First-principles data

formula; space group; system; functional; remark; maximum spin magnetic moment on a single atom [Bohr magnetons]
CuWO₄; P2₁/c; (0 0 1) face, 10.5 Å film; DFT-HSE06; not the ground state; 0.779